Calculated properties

Crystal; Symmetry; Case; Theory; Remark; Result
reaction MoH2Cp2* → MoH2(cyclo[CCHCHCHCH])(Cp)* + H* on Mo(110) precovered with 11.4 NH per nm²; -; 1.75 nm² of surface per periodic cell; harmonic transition-state theory on rev-vdW-DF2; "this method missed its lab check on clean surfaces' barriers; it may split as it lands; the layer rearranges into a higher form than its reference, and a lower one may exist; the barrier may be too low, as DFT didn't follow the whole path; may be too fast, as any rise to the separated fragments isn't counted"; "decadic logarithm of the forward rate coefficient in s⁻¹ at 200 °C -1.7; decadic logarithm of the forward rate coefficient in s⁻¹ at 300 °C 0.7; decadic logarithm of the forward rate coefficient in s⁻¹ at 400 °C 2.5"
a-In–Ga–Zn–O with cation ratio In:Ga:Zn = 5:1:3; -; 40 In atoms, melt-quench model no. 1, without defects; r²SCAN; "such values missed their lab check, which had only other elements; a learned potential made the glass"; "mean absolute ¹¹⁵In NQCC (C_Q) over all In nuclei 178 MHz; mean indium-115 quadrupolar coupling magnitude C_Q for the 13 atoms with 5 oxygen nearest neighbours 217 MHz; mean indium-115 quadrupolar coupling magnitude C_Q for the 27 atoms with 6 oxygen nearest neighbours 159 MHz"
amorphous Al2O3 with 7.2 OH per nm², carrying the product of O-H* + WF6 → O-WF5* + HF; -; reaction WF5* + H2 → WHF4* + HF, 1.11 nm² cell, gas at 10 Pa; transition-state theory on optB88-vdW//r²SCAN+rVV10; "not checked against measurements; one patch of a glass that a learned potential made; the precursor's own reaction is doubtful; the slab has a lower form"; "log10 of the net rate per site in s⁻¹ at 150 °C, ignoring competing reactions -17.9; log10 of the net rate per site in s⁻¹ at 250 °C, ignoring competing reactions -14.1; log10 of the net rate per site in s⁻¹ at 350 °C, ignoring competing reactions -11.5; log10 of the net rate per site in s⁻¹ at 450 °C, ignoring competing reactions -9.6"
AlN (wurtzite), Mg content 4.17% and Zr content 4.17% of cation sites; -; fully relaxed, single Al44Mg2Zr2N48 SQS; HSE; -; vL along c at constant D 10.45 km s⁻¹
low-density amorphous InGaZnO4 (4.75 g/cm³); -; nearest metal to an H on metal at an O vacancy holding one H (charge +1); LAK ΔSCF on r²SCAN geometries; "not checked against measurements; a learned potential made the glass"; 1σ scatter in ΔEB(Zn 2p) over 4 sites where the atom is Zn 0.27 eV
α-quartz SiO2; P3221; Re on Si's site, net spin 4 μB at charge -1 and 3 μB at charge -2, in a metastable form at charge -1; HSE; "a lower electronic state was found; such energies were too low in their lab check"; "vertical photoionisation energy for electron release from charge state -2 4.72 eV; vertical transition energy for radiative hole capture, initial charge state -2 3.11 eV"
Cu2HfIn; Fm-3m; r2SCAN structure; GGA-PBEsol; -; ρ₀λ product (constant mean free path approximation) 12.4 ×10⁻¹⁶ Ω m²
TiAl (titanium aluminide); #123; hydrogen interstitial migration, rate-limiting transition state for 3D diffusion, H with 2 Al and 1 Ti neighbors; r²SCAN; run without spin, though r2SCAN would give the crystal moments; "H Bader charge -1.05 e; H Bader volume 7.1 Å³"